Me-amd adsorbed on Ru(10-11), Me-amd: N,N'-dimethylacetamidinate by rev-vdW-DF2 => shortest bond from adsorbate N to surface Ru 2.09 Å, shortest bond from adsorbate C to surface Ru 2.38 Å, longest C-N bond length within the adsorbate 1.47 Å, C-C bond length within the adsorbate 1.52 Å
α-cristobalite SiO2(101) with 4.9 single silanols per nm², band of the bend of OH bonded to Si (the highest in wavenumber of 3 such; one mode per cell) at the reacting site after the step Mo(CO)6 → Mo(CO)5* + CO, 1.6 nm² cell by DFT-PBEsol (remark: not checked against measurements; the product may have lower forms) => infrared intensity (per cell, field normal to the surface) 9.3 km/mol
B4 ZnO, boron dopant on a zinc site, μ<sub>i</sub> = μ<sub>i</sub>(pure element) for every species by r2SCAN with HSE06 band edges (remark: not checked against measurements) => formation energy with Fermi level in mid gap -1.94 eV, most stable charge with Fermi level in mid gap 1 e
diamond cubic Si (Fd-3m), aluminum-vacancy complex, charge -1, spin 1, about D3d symmetry, nucleus: Si with 4 Si at 2.34 to 2.36 Å, 2.35 Å from the atom with the most spin, mean of 12 alike by DFT-HSE06 (remark: the ground state is unsure) => net spin on the atom (in its Voronoi cell) 0.020 electrons, net p spin on the atom (in its PAW sphere) 0.006 electrons, net d spin on the atom (in its PAW sphere) 0.002 electrons
reaction Mo(CH2CHCH2)Cp(CO)2* → MoCp(CO)2* + CH2CHCH2* on Mo(110) precovered with 11.4 H per nm², supercell area of 1.75 nm² by rev-vdW-DF2 (remark: this method missed its lab check on clean surfaces' barriers; the path may rise further; only an estimate, as no saddle converged) => energy of the transition state relative to the gas-phase reactant -3.14 eV
interstitial O in loosely packed, low-density amorphous InGaZnO<sub>4</sub> (4.75 g/cm³), charge 0, as a peroxide ion, with O bonded to In at 2.17 Å, In at 2.25 Å, and O bonded to Zn at 2.09 Å, In at 2.16 Å by DFT-r2SCAN (remark: a learned potential made the glass) => O-O bond length 1.479 Å, highest harmonic wavenumber of the defect's atoms, with the host held 883 cm-1, mean Bader charge of that O -0.70 e
bixbyite La<sub>2</sub>O<sub>3</sub>, bismuth dopant on a lanthanum site, lattice site of multiplicity 8 and Wyckoff letter a, bonded to 6 O, bond lengths averaging 2.45 Å by r2SCAN with HSE06 band edges => highest stable charge 2 e, lowest stable charge -2 e
a free-standing (001) film of 6 cation layers cut from polar orthorhombic (Pca21) HfO2, polar axis c, with 2 HF taken up on each face per 26 Å² cell, faces named by its polarization as cut by r2SCAN+rVV10 (remark: not checked against measurements; the film left that phase as it relaxed, and what it became depends on the search) => spacing between cation layers 1 and 2 (counted from the polarization's positive face) 2.790 Å, spacing between cation layers 2 and 3 (counted from the polarization's positive face) 2.317 Å, spacing between cation layers 3 and 4 (counted from the polarization's positive face) 2.816 Å, spacing between cation layers 4 and 5 (counted from the polarization's positive face) 2.315 Å, spacing between cation layers 5 and 6 (counted from the polarization's positive face) 2.794 Å
amorphous oxide with a metal composition of In:Ga:Zn = 5:1:6, Zn atom (bonded to 4 O; 3.26 Å from the defect) at an O vacancy (charge +2; the missing O was bonded to 2 In and 1 Ga; nearest metals In at 2.2 Å, Ga at 2.5 Å, Zn at 3.2 Å, Zn at 3.3 Å and In at 3.3 Å) by LAK on r2SCAN geometries (remark: such values missed their lab check; a learned potential made the glass; includes a lasting rearrangement of the glass) => quadrupole coupling C_Q of ⁶⁷Zn -15.7 MHz
reaction Ti(N(CH3)2)(Cp)* → Ti(N(CH3)2)* + (Cp)* on Si/Ti-terminated C54-TiSi2(131) (axes a < b < c) by harmonic transition-state theory on r2SCAN+rVV10//rev-vdW-DF2 (remark: the same calculation in rev-vdW-DF2 missed its lab check on barriers; a much lower path may exist; the saddle is mainly another motion than the bond's breaking) => log10 of the forward rate constant in s⁻¹ (200 °C) -9.9, log10 of the forward rate constant in s⁻¹ (300 °C) -5.7, log10 of the forward rate constant in s⁻¹ (400 °C) -2.8, log10 of the backward rate constant in s⁻¹ (300 °C, per site at unit coverages) 2.8
gaseous Al(nPr)3 by PBE0-D3(BJ) => dipole moment 0.15 D, HOMO energy -6.85 eV, calculated HOMO-LUMO gap 6.48 eV, zero-point energy 733.2 kJ/mol, standard entropy at 298 K 501 J/(mol K), harmonic wavenumber of the strongest infrared band 3024 cm-1
gas-phase dissociative ionization e⁻ + GaH(NMe2)2 → GaH(NMe2) + NMe2⁺ + 2 e⁻ by r2SCAN-D4//ωB97X-D3(BJ) (remark: not checked against measurements; a ground state's spin is unsure; the ion is taken intact, though it has a lower isomer) => thermochemical threshold energy at 0 K 11.53 eV
reaction CH3CH2CH2CH3* → CH3CH2CH2CH2* + H* on Si-terminated ZrSi2(021) (axes c < a < b) by harmonic transition-state theory on rev-vdW-DF2 (remark: this method missed its lab check on barriers; the barrier may be too low, as DFT didn't follow the whole path) => log10 of the forward rate constant in s⁻¹ (200 °C) -0.9, log10 of the forward rate constant in s⁻¹ (300 °C) 1.3, log10 of the forward rate constant in s⁻¹ (400 °C) 2.7, log10 of the backward rate constant in s⁻¹ (300 °C, per site at unit coverages) -4.6, log10 of the reaction probability per collision from the gas (300 °C) -11.2
gas-phase reaction RuCp(SiH3)(CO)2 → RuCp(SiH3)(CO) + CO by PBE0-D3(BJ) (remark: this method missed its lab check) => bond dissociation enthalpy at 298 K 204.0 kJ/mol, reaction entropy at 298 K and 1 bar 158 J/(mol K)
C<sub>2</sub>H<sub>2</sub> adsorbed on the Al/Rh termination of RhAl(110) by rev-vdW-DF2 (remark: this method missed its lab check) => adsorption energy (negative if bound) -2.38 eV, formation energy (against CH4(g) and H2(g)) 2.13 eV
clean m-ZrO<sub>2</sub>(-111), surface Zr atom (bonded to 6 O, and to O of the adsorbate; 1.3 Å below the adsorbate-free surface's top heavy atom) beside intact adsorbed EtOH, at a coverage of 0.75/nm² by PBEsol ΔSCF on r2SCAN+rVV10 geometries (remark: its lab check passed, but had no case like this; less sure for a transition metal in a compound) => core-level Zr 3d5/2 binding-energy shift (relative to the substrate's own line) 0.04 eV
VRh (P4/mmm), cell and coordinates from the r²SCAN meta-GGA by LAK + Boltzmann transport with a constant relaxation time (remark: the same calculation in r2SCAN missed its lab check on Hall coefficients for a constant mean free path; the lattice has imaginary phonons at 295 K in one or more functionals) => ordinary weak-field Hall coefficient at 295 K (negative if electron-like) (field along a) 1.45 ×10⁻¹⁰ m³/C, ordinary weak-field Hall coefficient at 295 K (negative if electron-like) (field along c) 1.22 ×10⁻¹⁰ m³/C, ordinary weak-field Hall coefficient at 295 K (negative if electron-like) (averaged over directions) 1.37 ×10⁻¹⁰ m³/C
F interstitial in an amorphous In-Ga mixed oxide (In:Ga = 1:1 by moles of metal), fluoride site at q = -1, bond lengths F–Ga 1.82 Å and F–In 2.42 Å, E<sub>F</sub> at the CBM, referenced to ½F<sub>2</sub> by HSE06 (relaxed in HSE06) (remark: a learned potential made the glass; not checked against measurements; one site in one model; includes a lasting rearrangement of the glass) => formation energy (charge -1) -3.05 eV
gas-phase dissociation HfMe(NMe2)2 → Hf(NMe2)2 + CH3 by B2GP-PLYP-D3(BJ)//ωB97X-D3(BJ) (remark: not checked against measurements) => bond dissociation energy at 0 K 2.91 eV
clean (11-20) surface of GaN, reaction InCH3(g) → InCH3* (adsorption of a growth species), 1.14 nm² supercell by rev-vdW-DF2//r2SCAN+rVV10 (remark: not checked against measurements; includes a rearrangement of the surface) => adsorption energy (negative if bound) -2.15 eV
adsorption structure of Cl<sub>2</sub> on bare, non-hydroxylated β-Ga<sub>2</sub>O<sub>3</sub>(010), coverage 0.73 per nm², reacted: split into Cl (on O) and Cl (on Ga), 1 Cl-Cl bond opened by r2SCAN+rVV10 (remark: not checked against measurements; the surface is metastable, as it has a lower form; other products may be lower) => reactive adsorption energy from the gas (negative if exothermic) -1.99 eV
gas-phase dissociation AlH2(nPr)⁻ → AlH(nPr) + H⁻ by ωB97M-V//ωB97X-D3(BJ) (remark: not checked against measurements) => dissociation energy at 0 K 3.01 eV
amorphous oxide with a metal composition of In:Ga:Zn = 3:2:1, O atom (bonded to 3 In and 1 Zn at 2.07 to 2.44 Å), pristine structure from quench run 2 by LAK on r2SCAN geometries (remark: such values missed their lab check; a learned potential made the glass) => quadrupole coupling C_Q of ¹⁷O 2.74 MHz
an extra Co atom in borosilicate glass with four B to 15 Si, charge +1, Fermi level at mid-gap, mean over cells' lowest sites by PBEsol on r2SCAN geometries (remark: not checked against measurements; the glass is a bond-switching model) => solution energy (against bulk Co) 3.70 eV, solution energy (against a free Co atom) -2.12 eV
amorphous Al<sub>2</sub>O<sub>3</sub> with 7.2×10¹⁴ OH/cm², SiHCl3 adsorbed, 1.11 nm² surface unit cell, gas-phase pressure of 10 Pa by transition-state theory on HSE06-D3(BJ)//r2SCAN+rVV10 (remark: not checked against measurements; includes a surface proton's move; one patch of a glass that a learned potential made; the slab has a lower form) => log10 of the equilibrium fractional coverage by the intact molecule, ignoring reactions (250 °C) -3.2
amorphous oxide with a metal composition of In:Ga:Zn = 2:2:1, O atom (bonded to 1 In, 1 Ga and 1 Zn; 1.74 Å from the defect) at interstitial H (charge -1; as a hydroxyl; nearest metals Zn at 2.5 Å, Ga at 2.5 Å, In at 2.8 Å, Zn at 2.8 Å and In at 3.0 Å) by HSE06 on r2SCAN geometries (remark: such values missed their lab check; a learned potential made the glass; metals trap two of the electrons, and in HSE06 such forms are almost never as stable as charge +1) => quadrupole coupling C_Q of ¹⁷O -3.25 MHz
amorphous oxide with a metal composition of In:Ga:Zn = 2:3:1, O atom (bonded to 2 Ga and 2 Zn; 2.73 Å from the defect) at interstitial H (charge -1; as H on metal; nearest metals Zn at 1.6 Å, Ga at 2.6 Å, Ga at 2.7 Å, Ga at 3.1 Å and Ga at 3.1 Å) by DFT-r2SCAN (remark: not checked against measurements; a learned potential made the glass; usually not the lowest form at this charge; without the cell's charged background, about 0.2 eV higher per unit of positive charge; with the core hole its sign may differ) => initial-state O 1s binding-energy shift (relative to its element's mean in the defect-free film) -0.23 eV, initial-state O 1s binding-energy shift (relative to the same atom without the defect) -0.10 eV
Pt(111) with 3.7 Cl per nm² on its terrace, etch step *PtCl + *Cl → PtCl2(g) (the Pt is an adatom, and takes Cl from the terrace), 1.07 nm² cell by RPBE//r2SCAN+rVV10 (remark: not checked against measurements; a higher saddle may lie on the way; its electronic state is in doubt; the saddle may be that of another motion) => activation barrier 0.33 eV, reverse barrier (from the adsorbed products) 0.42 eV
amorphous In-Ga oxide (In:Ga = 2:1), O atom (neighbours In at 2.09 Å (which has 3 O), In at 2.12 Å (6 O), In at 2.14 Å (5 O); 2.69 Å from the defect) at an O vacancy (charge +1; the missing O was bonded to 3 In; nearest metals In at 1.9 Å, In at 2.1 Å, In at 2.3 Å, In at 3.4 Å and In at 3.4 Å) by HSE06 on r2SCAN geometries (remark: not checked against measurements; a learned potential made the glass; this form is never the stable one in HSE06) => isotropic ¹⁷O hyperfine coupling -55.9 MHz, principal ¹⁷O hyperfine value (smallest in size) -46.8 MHz, principal ¹⁷O hyperfine value (middle in size) -47.2 MHz, principal ¹⁷O hyperfine value (largest in size) -73.6 MHz
amorphous oxide with a metal composition of In:Ga:Zn = 2:1:1, In atom (neighbours O at 2.13, 2.20, 2.22, 2.33 and 2.34 Å; H at 1.75 Å; nearest metal Zn at 3.03 Å; 1.75 Å from the defect) at interstitial H (charge -1; as H on metal; nearest metals In at 1.8 Å, Ga at 2.6 Å, Zn at 2.7 Å, Zn at 2.7 Å and In at 2.7 Å) by DFT-r2SCAN (remark: not checked against measurements; a learned potential made the glass; usually not the lowest form at this charge; includes a lasting rearrangement of the glass; without the cell's charged background, about 0.2 eV higher per unit of positive charge; with the core hole its sign may differ) => initial-state In 1s binding-energy shift (relative to its element's mean in the defect-free film) -0.05 eV, initial-state In 1s binding-energy shift (relative to the same atom without the defect) -0.34 eV
atomic nitrogen (one atom) on a freestanding monolayer h-BN nanosheet with a single B-site vacancy by RPBE-D3(0) on r2SCAN+rVV10 geometries (remark: r2SCAN+rVV10 missed the one such barrier measured; only between two bound sites, not for getting free; leaving the opening costs more; changing places with one of the sheet's atoms may be far easier; partly strain, at r2SCAN+rVV10's lattice constant) => barrier to pass through the sheet from where it lands 0.74 eV
TiH(CH3)Cl2 adsorbed on Al-terminated γ-TiAl(110) by RPBE//rev-vdW-DF2 (remark: the same calculation in rev-vdW-DF2 missed its lab check) => formation energy (against Ti(s), CH4(g), HCl(g) and H2(g)) -2.99 eV